At the DFT-r2SCAN level, RuIrPd (space group P3m1) shows a real relative permittivity (n² − k²) at 633 nm of -27 and an ε″(633 nm) of 36. According to DFT-r2SCAN, ZrCoAl (space group Pnma) has a magnetization M of 0.00 μB per atom. At the DFT-r2SCAN level, Na2GaAs2 (space group C2/m) shows an interband imaginary permittivity ε″ at 3 eV of 11 and an interband imaginary permittivity ε″ at 5 eV of 9.0. At the DFT-r2SCAN level, Hf3VFe4 (space group P4/mmm) shows a L* of 76, an a* of 0.00, a CIELAB b* of 2 and a CIELAB chroma C* of 2. According to DFT-r2SCAN, Zr2NiGa8 (space group P4/mmm) has a L* of 79, an a* of 1, a CIELAB b* of 0.00 and a CIELAB chroma C* of 1. According to DFT-HSE06, WMo2Se6 (space group P-6m2) has a calculated minimum vertical gap between the valence and conduction bands of 1.70 eV, a calculated band gap with SOC of 1.35 eV and a calculated smallest direct gap including spin–orbit coupling (SOC) of 1.38 eV. According to r2SCAN+rVV10, Ba2AtBr3 (space group P-4m2) has a calculated minimum vertical gap between the valence and conduction bands of 4.17 eV, a calculated band gap with SOC of 3.60 eV and a calculated smallest direct gap including spin–orbit coupling (SOC) of 3.68 eV. According to DFT-r2SCAN, Ti2TeS2 (space group P2_1/m) has an interband imaginary permittivity ε″ at 0.5 eV of 41, an interband imaginary permittivity ε″ at 0.75 eV of 36, an interband imaginary permittivity ε″ at 1 eV of 32, an interband imaginary permittivity ε″ at 1.25 eV of 22, an interband imaginary permittivity ε″ at 1.5 eV of 15 and an interband imaginary permittivity ε″ at 2 eV of 8.6. According to DFT-r2SCAN, Mg2Ag2Zn5Al (space group P4/mbm) has an average Mg Bader charge of 1.57 e, an average Ag Bader charge of -1.08 e, an average Zn Bader charge of -0.32 e and an average Al Bader charge of 0.59 e. According to DFT-r2SCAN, Y2Cr2Ge2C (space group C2/m) has a ρλ product along the least favorable axis of 79.4 ×10⁻¹⁶ Ω m². According to r2SCAN+rVV10, Ba6Zn6ZrS14 (space group I4/mcm) has a shear modulus of 29.6 GPa, an elastic modulus of 75.3 GPa, a negative ratio of transverse to axial strain of 0.27, a D_calc of 4.47 g cm⁻³, a K of 53.3 GPa and an A^U of 0.17. According to DFT-r2SCAN, BaCu3Zn9 (space group C2/m) has a bare plasma frequency ω_pl of 5.00 eV, an rms electron group velocity at E_F of 6.27 ×10⁵ m/s, a λ × ρ_0 of 13.4 ×10⁻¹⁶ Ω m², a ħω_p,min of 4.65 eV, a maximum plasma frequency of 5.59 eV and a ρλ along the most favorable axis of 11.5 ×10⁻¹⁶ Ω m².